{"compound": "Li4La3Ge4", "space_group": "Immm, No. 71", "system": "r2SCAN structure, axes a < b < c", "method": "LAK + Boltzmann transport with a constant mean free path", "remark": "the same calculation in r2SCAN missed its lab check; so anisotropic that a polycrystal's value can lie far from the mean", "ordinary low-field Hall coefficient RH for B ∥ a at 295 K (negative for electrons) [×10⁻¹⁰ m³/C]": -7.19, "ordinary Hall coefficient R0 at 295 K in a weak field parallel to b (negative for electron-like carriers) [×10⁻¹⁰ m³/C]": 14.1, "295 K low-field ordinary Hall coefficient (B along c, electrons negative, holes positive) [×10⁻¹⁰ m³/C]": 13.0, "orientationally averaged weak-field ordinary Hall coefficient at 295 K [×10⁻¹⁰ m³/C]": 6.63}
{"compound": "Sc3RuC4", "space_group": "C2/m, No. 12", "system": "r2SCAN structure, axes b < c < a", "method": "PBEsol + Boltzmann transport with a constant mean free path", "remark": "the same calculation in r2SCAN missed its lab check; the mean Hall coefficient's sign depends on the scattering that is assumed; so anisotropic that a polycrystal's value can lie far from the mean", "orientationally averaged weak-field ordinary Hall coefficient at 295 K [×10⁻¹⁰ m³/C]": -1.99}
{"compound": "Ti2SnC MAX phase", "system": "r2SCAN structure", "method": "HSE06 + Boltzmann transport with a constant mean free path", "remark": "the same calculation in r2SCAN missed its lab check; so anisotropic that a polycrystal's value can lie far from the mean", "ordinary low-field Hall coefficient RH for B ∥ a at 295 K (negative for electrons) [×10⁻¹⁰ m³/C]": -1.61, "295 K low-field ordinary Hall coefficient (B along c, electrons negative, holes positive) [×10⁻¹⁰ m³/C]": -1.08, "orientationally averaged weak-field ordinary Hall coefficient at 295 K [×10⁻¹⁰ m³/C]": -1.43}
{"compound": "AlB2-type HfB2", "space_group": "P6/mmm, No. 191", "system": "r2SCAN structure", "method": "HSE06 + Boltzmann transport with a constant relaxation time", "remark": "the same calculation in r2SCAN missed its lab check on Hall coefficients for a constant mean free path", "ordinary low-field Hall coefficient RH for B ∥ a at 295 K (negative for electrons) [×10⁻¹⁰ m³/C]": -18.6, "295 K low-field ordinary Hall coefficient (B along c, electrons negative, holes positive) [×10⁻¹⁰ m³/C]": -10.8, "orientationally averaged weak-field ordinary Hall coefficient at 295 K [×10⁻¹⁰ m³/C]": -16.0}
{"compound": "Ca2Rh5B4", "space_group": "Fmmm, No. 69", "system": "r2SCAN structure, axes a < b < c", "method": "PBEsol + Boltzmann transport with a constant mean free path", "remark": "the same calculation in r2SCAN missed its lab check", "ordinary low-field Hall coefficient RH for B ∥ a at 295 K (negative for electrons) [×10⁻¹⁰ m³/C]": 1.47, "ordinary Hall coefficient R0 at 295 K in a weak field parallel to b (negative for electron-like carriers) [×10⁻¹⁰ m³/C]": 6.55, "295 K low-field ordinary Hall coefficient (B along c, electrons negative, holes positive) [×10⁻¹⁰ m³/C]": 6.51, "orientationally averaged weak-field ordinary Hall coefficient at 295 K [×10⁻¹⁰ m³/C]": 4.84}
{"compound": "YNiB4", "space_group": "I4/mmm, No. 139", "system": "r2SCAN structure", "method": "r²SCAN+SOC + Boltzmann transport with a constant mean free path", "remark": "the same calculation in r2SCAN missed its lab check; a component's sign depends on the scattering that is assumed", "ordinary low-field Hall coefficient RH for B ∥ a at 295 K (negative for electrons) [×10⁻¹⁰ m³/C]": -1.16, "295 K low-field ordinary Hall coefficient (B along c, electrons negative, holes positive) [×10⁻¹⁰ m³/C]": -9.76, "orientationally averaged weak-field ordinary Hall coefficient at 295 K [×10⁻¹⁰ m³/C]": -4.02}
{"compound": "TiRuGe", "space_group": "Ima2, No. 46", "system": "r2SCAN structure, axes c < a < b", "method": "r²SCAN + Boltzmann transport with a constant mean free path", "remark": "this method missed its lab check; the bands' parts of the mean Hall coefficient nearly cancel, so unequal scattering could change even its sign; so anisotropic that a polycrystal's value can lie far from the mean", "ordinary low-field Hall coefficient RH for B ∥ a at 295 K (negative for electrons) [×10⁻¹⁰ m³/C]": -2.67, "ordinary Hall coefficient R0 at 295 K in a weak field parallel to b (negative for electron-like carriers) [×10⁻¹⁰ m³/C]": 10.6, "295 K low-field ordinary Hall coefficient (B along c, electrons negative, holes positive) [×10⁻¹⁰ m³/C]": -12.0, "orientationally averaged weak-field ordinary Hall coefficient at 295 K [×10⁻¹⁰ m³/C]": -1.35}
{"compound": "K2Hg7", "space_group": "P-3m1", "system": "r2SCAN structure", "method": "LAK + Boltzmann transport with a constant mean free path", "remark": "the same calculation in r2SCAN missed its lab check", "ordinary low-field Hall coefficient RH for B ∥ a at 295 K (negative for electrons) [×10⁻¹⁰ m³/C]": -3.69, "295 K low-field ordinary Hall coefficient (B along c, electrons negative, holes positive) [×10⁻¹⁰ m³/C]": 4.03, "orientationally averaged weak-field ordinary Hall coefficient at 295 K [×10⁻¹⁰ m³/C]": -1.11}